With r2SCAN+rVV10, we obtain for the etch step (*O)2SiF2 + HBr(g) → (*O)SiBrF2 + *OH (HBr breaking the Si-O back bond; once the site has reacted with 1 HF) on hydroxylated (101) face of α-cristobalite (SiO2) bearing 4.9 Q³ silanols per nm² (supercell cross-section 1.63 nm²) (remark: so low a frequency is only rough) a lower-bound value of the transition structure's imaginary frequency of 163 1/cm.